DFT results

crystal  space group  theory  ρ(300 K) for 8 nm × 8 nm wire [μΩ-cm]
Ti2InB  P63/mmc  PBEsol  23.6
ThRh3  Pm-3m  PBEsol  18.4